Computed values

Ca₂TeI₂ in P-3m1
functional: r2SCAN+rVV10
volume: 37.0 Å³ per atom

Sr₄HgSn₂ in R-3m
functional: r²SCAN
volume: 37.0 Å³ per atom

Sc2Ti2CuP4 in P-6m2
functional: r²SCAN
volume: 16.2 Å³ per atom

Nd₂LuO₄I in P4/mmm
functional: PBE
volume: 19.4 Å³ per atom